{"compound": "wurtzite ZnO", "space_group": "P63mc", "system": "Cu on Zn's site next to Li on Zn's site, charge 0, spin 1, about Cs symmetry, nucleus: Cu with 4 O at 1.85 to 1.92 Å, part of the defect and with the most spin", "method": "DFT-HSE06", "remark": "transition-metal guests' couplings missed their lab check; much of the isotropic part may be the PAW potential's error; the orbital term is left out, and may be large", "isotropic ⁶³Cu hyperfine coupling a [MHz]": -275}